DFT results

## bare Cu(111) slab, surface Cu atom (bonded to 9 Cu, and to Al and Br of the adsorbate; 0.1 Å below the adsorbate-free surface's top heavy atom) beside intact adsorbed AlBr3, coverage 1.14 per nm²
r2SCAN+rVV10 results
shortest bond length Cu-Cu: 2.45 Å
longest bond length Cu-Cu: 2.58 Å
bond length Cu-Al (to the adsorbate): 2.45 Å
bond length Cu-Br (to the adsorbate): 2.72 Å